## RbCeAuSe3 (Cmcm, No. 63)
r²SCAN+rVV10 results
principal component of the electric field gradient at the gold site: -9.60 ×10²¹ V/m²
electric field gradient asymmetry η at the gold nucleus: 0.10

## Cr2RhTe6 (P-31m, No. 162)
r²SCAN with spin–orbit coupling results
magnetic anisotropy constant K: 1.03 MJ/m³
MCA energy: 0.74 meV per magnetic atom

## LaCuSe2 (P21/c), Zr on La's site
DD-RSH-CAM results
remark: further charges may be stable
(0/1+) defect level above the top of the valence band: 1.45 eV
(0/1+) defect level below the bottom of the conduction band: 0.45 eV

## CuGeO3 (R-3, No. 148), neutral V_Ge defect, at the Ge-rich extreme
r²SCAN results
remark: ends as Cu on Ge's site beside a vacancy of Cu
defect formation energy: 8.96 eV

## CuRuO(AsO4) (P-1, No. 2)
r²SCAN results
energy separation to the next valence band of the same spin: 0.07 eV

## YIrAsO (P4/nmm)
r²SCAN results
principal component of the electric field gradient at the iridium site: 6.48 ×10²¹ V/m²
electric field gradient asymmetry η at the iridium nucleus: 0.00
magnitude of e²qQ/h at the Ir site: 128 MHz
highest nuclear quadrupole resonance frequency of iridium: 64.0 MHz

## TlTi2Cl6 (C2/m, No. 12)
r²SCAN+U+rVV10 shifted to the HSE06 gap results
theoretical maximum power conversion efficiency of a 0.5 μm thick solar cell from direct absorption: 24.5 %

## Ba2ZnSi2O7 (C2/c, No. 15), Pr_Ba defect, optimal growth conditions for forming the defect
r²SCAN with HSE06 band edges results
remark: further charges may be stable
formation energy ΔE_f with the Fermi level at the center of the bandgap: 0.08 eV

## ordered K0.5Na0.5O2 (P2/c, No. 13)
r²SCAN results
m_h* along b: 17 m_e
m* of holes at 8° from the c-axis: 33 m_e
hole eff. mass (8° from bc-plane normal): 44 m_e

## CuSeO4·H2O (P-1), at 300 K
r²SCAN results
heat-capacity-weighted mean anharmonic linewidth relative to frequency (%): 3.0

## Zr4MnZn3 (P4/mmm, No. 123)
r²SCAN with spin–orbit coupling results
magnetic anisotropy constant K: -0.42 MJ/m³
MCA energy: -0.38 meV per magnetic atom

## PtCu6Ga2 (C2/c, No. 15)
r²SCAN results
principal component of the electric field gradient at the platinum site: -11.4 ×10²¹ V/m²
electric field gradient asymmetry η at the platinum nucleus: 0.64

## La4Ir2Cu (C2/m, No. 12)
r²SCAN results
principal component of the electric field gradient at the iridium site: -31.8 ×10²¹ V/m²
electric field gradient asymmetry η at the iridium nucleus: 0.23
magnitude of e²qQ/h at the Ir site: 627 MHz
highest nuclear quadrupole resonance frequency of iridium: 316 MHz

## SrIrBN (P4/nmm, No. 129), 193Ir Mössbauer spectroscopy
r²SCAN results
Mössbauer quadrupole splitting of iridium: 2.29 mm/s
principal component of the electric field gradient at the iridium site: 14.9 ×10²¹ V/m²
electric field gradient asymmetry η at the iridium nucleus: 0.00

## GaVO4 (C2/m, No. 12), vanadium-on-Ga antisite, optimal growth conditions for forming the defect
r²SCAN with HSE06 band edges results
formation energy ΔE_f with the Fermi level at the center of the bandgap: -1.05 eV

## Sr2NiSi (R3m)
r²SCAN+rVV10 results
principal component of the electric field gradient at the nickel site: 3.50 ×10²¹ V/m²
electric field gradient asymmetry η at the nickel nucleus: 0.02
magnitude of e²qQ/h at the Ni site: 13.7 MHz
highest nuclear quadrupole resonance frequency of nickel: 6.85 MHz
principal component of the electric field gradient at the silicon site: 1.60 ×10²¹ V/m²
electric field gradient asymmetry η at the silicon nucleus: 0.07

## Hf3NiIr2Zn2Al (Amm2), 193Ir Mössbauer spectrum
r²SCAN results
Mössbauer quadrupole splitting of iridium: 4.88 mm/s
principal component of the electric field gradient at the iridium site: 31.6 ×10²¹ V/m²
electric field gradient asymmetry η at the iridium nucleus: 0.10

## LaAuSb (P63/mmc, No. 194), negative charge carriers (e⁻)
r²SCAN with spin–orbit coupling results
remark: The undoped crystal's own electrons and holes change the coefficient by 10 μV/K or more up to 10²⁰ per cm³ at 300 K, up to 10²⁰ at 600 K and up to 10²⁰ at 900 K, and the second set's often at heavier doping and lower temperature too. Those values, of which some even have their sign reversed, hang on the overlap, and on giving electrons and holes the same relaxation time. r2SCAN can close a real gap
Seebeck coefficient (1e+18 cm⁻³ doping, 600 K): 13 uV/K
Seebeck coefficient (1e+19 cm⁻³ doping, 600 K): 8 uV/K

## SrTcO3 (Imma, No. 74)
r²SCAN with spin–orbit coupling results
μ_orb of Tc (spins ∥ a): -0.039 μ_B
Tc orbital moment for magnetization along the b axis: -0.038 μ_B

## Ca2RuIrSi2 (P-4m2, No. 115)
r²SCAN results
electric field gradient asymmetry η at the silicon nucleus: 0.12

## CsOs(PO4)2 (P-3)
r²SCAN results
magnitude of e²qQ/h at the Os site: 61.3 MHz
highest nuclear quadrupole resonance frequency of osmium: 31.6 MHz

## Sr3AlHO4 (I4/mcm), electrons
HSE06 with spin–orbit coupling results
Seebeck coefficient (1e+18 cm⁻³ doping, 300 K): -675 uV/K
Seebeck coefficient (1e+19 cm⁻³ doping, 300 K): -478 uV/K
Seebeck coefficient (1e+20 cm⁻³ doping, 300 K): -288 uV/K
Seebeck coefficient (1e+21 cm⁻³ doping, 300 K): -126 uV/K

## YbPt2Si (Pnma, No. 62)
r²SCAN results
lowest plasmon excitation energy: 17.05 eV
hyperbolic bandwidth: 0.00 eV

## NaBa4Sb3O12 (Im-3m), Ba on Na's site, in the growth that favours it most
r²SCAN with HSE06 band edges results
remark: further charges may be stable
E_form at the VBM (q = +1): -1.77 eV
E_form at the VBM (q = 0): 1.80 eV

## AgBiCu2F8 (I422, No. 97)
r²SCAN results
298 K rms displacement ⟨u_c²⟩^(1/2) of silver atoms: 0.133 angstrom
Ag RMS displacement ⊥ c at 298 K: 0.108 angstrom
298 K rms displacement ⟨u_c²⟩^(1/2) of bismuth atoms: 0.084 angstrom
Bi RMS displacement ⊥ c at 298 K: 0.092 angstrom
298 K rms displacement ⟨u_c²⟩^(1/2) of copper atoms: 0.097 angstrom
Cu RMS displacement ⊥ c at 298 K: 0.109 angstrom

## FeRu3 (Pmmn)
r²SCAN with spin–orbit coupling results
magnetic anisotropy constant K: 0.18 MJ/m³

## BaCaMgBi2 (Cmc21, No. 36)
r²SCAN with spin–orbit coupling results
remark: The undoped crystal's own electrons and holes change the coefficient by 10 μV/K or more up to 10¹⁸ per cm³ at 300 K, up to 10¹⁹ at 600 K and up to 10²⁰ at 900 K, and the second set's often at heavier doping and lower temperature too. Those values, of which some even have their sign reversed, hang on the gap, and on giving electrons and holes the same relaxation time. r2SCAN usually makes a gap too narrow. HSE06 gives these bands a gap of 0.11 eV
thermoelectric power of the undoped crystal at 300 K: 31 uV/K
thermoelectric power of the undoped crystal at 600 K: 0 uV/K
thermoelectric power of the undoped crystal at 900 K: -11 uV/K

## LaRhPtAl2 (P4/nmm, No. 129)
r²SCAN results
principal component of the electric field gradient at the platinum site: -3.02 ×10²¹ V/m²
electric field gradient asymmetry η at the platinum nucleus: 0.00

## amorphous Sc0.7In0.3O1.5 on GaN
r²SCAN results
remark: a learned potential made the glass
density of the dielectric: 4.648 g/cc
relative permittivity of the insulating film at optical frequencies: 4.159

## Cs3U2S7 (C2/m, No. 12)
r²SCAN+rVV10 results
first-neighbor distance r(U–S): 2.43 angstrom
first-neighbor distance r(Cs–S): 3.60 angstrom

## MoPd6Pt2 (C2/m, No. 12)
r²SCAN results
principal component of the electric field gradient at the platinum site: -8.77 ×10²¹ V/m²
electric field gradient asymmetry η at the platinum nucleus: 0.37

## Tb3ONSe2 (C2/m, No. 12), C_N defect, optimal growth conditions for forming the defect
r²SCAN with HSE06 band edges results
E_form at the VBM (q = +3): 0.31 eV